DFT results

Formula & Space group & Case & Method & Density of states within about 0.2 eV of the Fermi energy [states/eV per atom] \\
\hline
Mg8Au3Bi2 & Cmmm & (010) surface, 14.6 Å film & DFT-PBEsol & 0.369 \\